Mg2Nb2O7 (C2/m), (110) surface, 5.2 Å film by PET-MAD-S 1.6 (machine-learned potential) → surface energy 0.86 J/m2